DFT results

Formula & Case & Method & Remark & Result \\
\hline
gaseous IrF2Cl & name: chlorodifluoroiridium & B2GP-PLYP-D3(BJ)//ωB97X-D3(BJ) & not checked against measurements; a ground state's spin is unsure & adiabatic ionization energy 10.32 eV; adiabatic electron affinity 3.11 eV; anion vertical detachment energy 3.37 eV \\
gaseous CuF(NH2) & name: amidofluorocopper & CCSD(T)//ωB97X-D3(BJ) & not checked against measurements; a ground state's spin is unsure & adiabatic ionization energy 9.88 eV \\
gaseous CH2Br & name: bromomethyl radical & CCSD(T)//ωB97X-D3(BJ) & - & adiabatic ionization energy 8.56 eV \\
gaseous MnF3 & name: manganese trifluoride & CCSD(T)//ωB97X-D3(BJ) & not checked against measurements; a large triples correction & adiabatic ionization energy 11.85 eV \\
gaseous In(NiPr2) & name: (diisopropylamido)indium & ωB97M-V//ωB97X-D3(BJ) & not checked against measurements & adiabatic ionization energy 6.66 eV \\
gaseous C6H3F2 (SMILES Fc1[c]cc(F)cc1) & - & ωB97M-V//ωB97X-D3(BJ) & not checked against measurements & adiabatic ionization energy 9.08 eV \\
gaseous iPr & name: isopropyl radical & B2GP-PLYP-D3(BJ)//ωB97X-D3(BJ) & - & adiabatic ionization energy 7.33 eV \\
gaseous ZrCl(OEt) & name: chloro(ethoxo)zirconium & ωB97M-V//ωB97X-D3(BJ) & not checked against measurements; a ground state's spin is unsure & adiabatic ionization energy 6.32 eV; vertical electron affinity 0.95 eV; adiabatic electron affinity 1.12 eV \\
gaseous AsH(NHtBu) & name: (tert-butylamido)hydridoarsenic & ωB97M-V//ωB97X-D3(BJ) & not checked against measurements & adiabatic ionization energy 6.73 eV \\
gaseous SeS2 & name: selenium disulfide & ωB97M-V//ωB97X-D3(BJ) & not checked against measurements; spin-contaminated & adiabatic ionization energy (the cation is rearranged) 8.46 eV; vertical electron affinity 2.58 eV; anion vertical detachment energy 2.75 eV \\
gaseous IrOI2 & name: diiodooxoiridium & ωB97M-V//ωB97X-D3(BJ) & not checked against measurements; unsure, as CCSD(T) disagrees; a ground state's spin is unsure & adiabatic ionization energy 9.07 eV \\
gaseous WCl4(NEtMe) & name: tetrachloro(ethylmethylamido)tungsten & ωB97M-V//ωB97X-D3(BJ) & not checked against measurements & adiabatic ionization energy 7.91 eV \\